Computed values

Crystal; Space group; System; Theory; E_vac − E_F [eV]
RhMnSi; Pnma, No. 62; (112) slab; r²SCAN; 4.63